At the DFT (r2SCAN) level, a Ga atom (bonded to 4 O; 3.58 Å from the defect) at an O vacancy holding one H (charge +1; as H on metal; the missing O was bonded to 3 In and 1 Ga; nearest metals In at 2.2 Å, Ga at 2.3 Å, In at 2.3 Å, In at 2.7 Å and Ga at 3.6 Å) in non-crystalline InGaZnO4 (remark: such values missed their lab check; a learned potential made the glass) shows a ⁷¹Ga QCC (C_Q) of -12.5 MHz and an electric-field-gradient (EFG) asymmetry η of 0.58.